| crystal | case | theory | remark | result |
|---|---|---|---|---|
| CH3O adlayer on the Al-terminated RuAl (100) facet | 1.07 nm² cell | r2SCAN+rVV10//rev-vdW-DF2 | not checked against measurements; the surface itself rearranges | average formation energy ΔE_form per adsorbed species at 9.3 adsorbates/nm², with gaseous CH4, H2O and H2 as references -0.07 eV |
| (CH3)3CN adlayer on the Si-terminated TaSi2 (10-12) facet | 2.04 nm² cell | r2SCAN+rVV10//rev-vdW-DF2 | not checked against measurements | average formation energy ΔE_form per adsorbed species at 3.9 adsorbates/nm², with gaseous CH4, NH3 and H2 as references 2.46 eV |
| adsorbed N(CH3)2 on the Ni-terminated (100) surface of δ-Ni2Si (axis setting b < a < c) | 1.05 nm² cell | RPBE//rev-vdW-DF2 | not checked against measurements; the surface itself rearranges; a forced packing, past saturation | average formation energy ΔE_form per adsorbed species at 7.6 adsorbates/nm², with gaseous CH4, NH3 and H2 as references 4.14 eV |
| N(CH3)2* on W(110) | 1.14 nm² cell | rev-vdW-DF2 | - | average formation energy ΔE_form per adsorbed species at 0.9 adsorbates/nm², with gaseous CH4, NH3 and H2 as references 0.48 eV; average formation energy ΔE_form per adsorbed species at 1.8 adsorbates/nm², with gaseous CH4, NH3 and H2 as references 0.48 eV; average formation energy ΔE_form per adsorbed species at 2.6 adsorbates/nm², with gaseous CH4, NH3 and H2 as references 0.52 eV; average formation energy ΔE_form per adsorbed species at 3.5 adsorbates/nm², with gaseous CH4, NH3 and H2 as references 0.51 eV; average formation energy ΔE_form per adsorbed species at 5.3 adsorbates/nm², with gaseous CH4, NH3 and H2 as references 0.87 eV |
| BH* on Mo(111) | 1.2 nm² cell | optB88-vdW//rev-vdW-DF2 | - | average formation energy per adsorbate at a coverage of 20.0 nm⁻², relative to gas-phase BH3 and H2 -1.61 eV; average formation energy per adsorbate at a coverage of 22.5 nm⁻², relative to gas-phase BH3 and H2 -1.50 eV |
| atomic F adlayer on Co(0001) | 0.85 nm² cell | RPBE//rev-vdW-DF2 | not checked against measurements; at best metastable in rev-vdW-DF2; may be far too high, as forms that rebuild the surface were set aside | E_f per adsorbate at 21.2 nm⁻² (average, referenced to F2(g)) -1.17 eV |
| an adlayer of HfCp on Si-terminated HfSi(210) (axes b < c < a) | 1.07 nm² cell | optB88-vdW//rev-vdW-DF2 | not checked against measurements | E_f per adsorbate at 0.9 nm⁻² (average, referenced to Hf(s), CH4(g) and H2(g)) 4.39 eV; E_f per adsorbate at 2.8 nm⁻² (average, referenced to Hf(s), CH4(g) and H2(g)) 4.16 eV; E_f per adsorbate at 3.7 nm⁻² (average, referenced to Hf(s), CH4(g) and H2(g)) 4.18 eV; E_f per adsorbate at 4.7 nm⁻² (average, referenced to Hf(s), CH4(g) and H2(g)) 4.57 eV |
| an adlayer of NH2 on Si/Ti-terminated C54-TiSi2(131) (axes a < b < c) | 1.11 nm² cell | RPBE//rev-vdW-DF2 | not checked against measurements; at best metastable in rev-vdW-DF2; lies above a mixture of thinner and denser layers in rev-vdW-DF2 | average formation energy per adsorbate at a coverage of 13.6 nm⁻², relative to gas-phase NH3 and H2 0.31 eV |
| HCOO* on Rh(211) | 1.07 nm² cell | RPBE//rev-vdW-DF2 | - | average formation energy ΔE_form per adsorbed species at 7.5 adsorbates/nm², with gaseous H2O, CH4 and H2 as references 2.35 eV; average formation energy ΔE_form per adsorbed species at 8.4 adsorbates/nm², with gaseous H2O, CH4 and H2 as references 2.53 eV; average formation energy ΔE_form per adsorbed species at 9.4 adsorbates/nm², with gaseous H2O, CH4 and H2 as references 2.79 eV; average formation energy ΔE_form per adsorbed species at 11.2 adsorbates/nm², with gaseous H2O, CH4 and H2 as references 3.21 eV |
| atomic Al adlayer on Ru(0001) | 1.02 nm² cell | RPBE//rev-vdW-DF2 | not checked against measurements; lies above a mixture of thinner and denser layers in rev-vdW-DF2 | adsorbate formation energy averaged over the layer, 3.9 nm⁻², taking Al(s) as the zero of energy for Al -0.71 eV; adsorbate formation energy averaged over the layer, 5.9 nm⁻², taking Al(s) as the zero of energy for Al -0.90 eV; adsorbate formation energy averaged over the layer, 7.9 nm⁻², taking Al(s) as the zero of energy for Al -0.89 eV |
| (112) facet of tetragonal MoSi2, Si-terminated, with adsorbed CN | 1.24 nm² cell | RPBE//rev-vdW-DF2 | not checked against measurements | average formation energy ΔE_form per adsorbed species at 0.8 adsorbates/nm², with gaseous CH4, NH3 and H2 as references 2.51 eV; average formation energy ΔE_form per adsorbed species at 3.2 adsorbates/nm², with gaseous CH4, NH3 and H2 as references 2.76 eV; average formation energy ΔE_form per adsorbed species at 4.8 adsorbates/nm², with gaseous CH4, NH3 and H2 as references 2.86 eV |
| adsorbed layer of N atoms on Al/Co-terminated CoAl(110) | 0.91 nm² cell | RPBE//rev-vdW-DF2 | not checked against measurements | E_f per adsorbate at 1.1 nm⁻² (average, referenced to N2(g)) -0.19 eV |
| (CH3)3CN* adlayer on ε-TaN(10-11) (N termination) | 1.96 nm² cell | rev-vdW-DF2 | not checked against measurements | average formation energy ΔE_form per adsorbed species at 3.6 adsorbates/nm², with gaseous CH4, NH3 and H2 as references 0.80 eV |
| CH3C adlayer on the Si-terminated NbSi2 (10-12) facet | 1.53 nm² cell | r2SCAN+rVV10//rev-vdW-DF2 | not checked against measurements | average formation energy per adsorbate at a coverage of 0.7 nm⁻², relative to gas-phase CH4 and H2 1.51 eV; average formation energy per adsorbate at a coverage of 2.6 nm⁻², relative to gas-phase CH4 and H2 1.61 eV; average formation energy per adsorbate at a coverage of 3.9 nm⁻², relative to gas-phase CH4 and H2 1.76 eV; average formation energy per adsorbate at a coverage of 4.6 nm⁻², relative to gas-phase CH4 and H2 1.86 eV |
| HCOO* on Pt(111) | 1.29 nm² cell | optB88-vdW//rev-vdW-DF2 | at best metastable in rev-vdW-DF2; a forced packing, past saturation | average formation energy ΔE_form per adsorbed species at 10.9 adsorbates/nm², with gaseous H2O, CH4 and H2 as references 2.52 eV |
| OH* adlayer on TiSi(210) (Si termination, b < c < a) | 0.97 nm² cell | RPBE//rev-vdW-DF2 | not checked against measurements | average formation energy per adsorbate at a coverage of 1.0 nm⁻², relative to gas-phase H2O and H2 -0.65 eV; average formation energy per adsorbate at a coverage of 4.1 nm⁻², relative to gas-phase H2O and H2 -0.51 eV; average formation energy per adsorbate at a coverage of 6.2 nm⁻², relative to gas-phase H2O and H2 -0.52 eV |